Calculations on SrSb2Sc2O7 (#155) with HSE yield a calculated minimum direct band gap of 4.929 eV.
Calculations on HfSn2S6 (#162) with HSE06+D3(BJ) yield a calculated minimum direct band gap of 1.764 eV.
Calculations on Cd3Mg2SeTe4 (I-4m2) with LDA (VWN) yield a calculated minimum direct band gap of 0.821 eV.
Calculations on Al2BAs3 (#156) (+1% uniaxial strain along [0001], other dimensions held) with GGA-PBEsol yield a calculated minimum direct band gap of 0.375 eV.